DFT results

| Crystal | Case | Method | Remark | dΔE_f/dε for (001) in-plane biaxial strain (positive in tension), q = -1, ε$_{F}$ = 0 at the VBM [meV/%] | Strain coefficient of the formation energy for uniaxial stress along [100], tension positive, charge state q = -1, E$_{F}$ = VBM [meV/%] |
|---|---|---|---|---|---|
| monoclinic Ga$_{2}$O$_{3}$ | (Zn$_\text{Ga}$–Mg$_\text{Ga}$) defect complex, in its lowest form at each charge | r2SCAN | the supercell may bias an open shell's anisotropy; not checked against measurements | -127 | -49 |